Formula & Functional & Conduction band offset of the second layer with respect to the first layer [eV] & Valence band offset of the first layer with respect to the second layer [eV] & Computed bandgap of the first layer [eV] & Computed bandgap of the second layer [eV] \\
\hline
Ga0.6875In0.3125P/gallium phosphide heterojunction on GaP(001) & HSE06+SOC & 0.080 & 0.161 & 1.977 & 2.218 \\